DFT results

According to r²SCAN+rVV10, lone sodium atom on a free-standing one-layer 1T-PtSe$_{2}$ membrane with one missing Se atom in the top face (adsorption geometry, approach from the underside) (remark: this method missed its lab check) has a height above the mid-plane of the sheet of -3.14 Å.
At the r²SCAN+rVV10 level, one Ag atom on free-standing monolayer 1T-HfSe2 with one Se vacancy in the upper face (at the transition state for passing through) shows a height above the mid-plane of the sheet of -0.29 Å, a net Bader charge of Ag of -0.46 e, a closest Ag–Se distance of 2.61 Å, a closest Ag–Hf distance of 2.61 Å and an energy required to deform the sheet of 0.96 eV.
At the rev-vdW-DF2 level, single Sc atom on suspended single-layer 1H-TaS$_{2}$ with one V_S in the top face (adsorbed from above) (remark: the same calculation in r2SCAN+rVV10 missed its lab check) shows a height above the mid-plane of the sheet of 2.45 Å.
According to r²SCAN+rVV10, single Fe atom on suspended single-layer 1H-WSe$_{2}$ with one V_Se in the top face (transition-state structure for through-plane migration across the sheet) has a height above the mid-plane of the sheet of -1.87 Å, a net Bader charge of Fe of 0.49 e, a site-projected moment of Fe (Hirshfeld scheme) of 2.33 Bohr magnetons, a spin moment of the whole cell (N↑ − N↓) of 2 Bohr magnetons, a closest Fe–Se distance of 2.19 Å and a closest Fe–W distance of 2.32 Å.